r2SCAN meta-GGA gives CaZn(SCN)4 [P1] a ΔE_f of -0.22 eV per atom.
r2SCAN, of the electrons alone, at long wavelengths predicts that rhombohedral BiSbSeS2 [R3m] has an optical birefringence of 1.128 and an index of refraction (n) of 3.857.
r2SCAN meta-GGA gives tetragonal Ta3ReTc2 [P4/mmm] a room-temperature resistivity of 4.1 micro-ohm cm.
G0W0 with spin-orbit coupling gives orthorhombic CsBeH3 [Pmmn] a computed band gap E_g of 5.95 eV.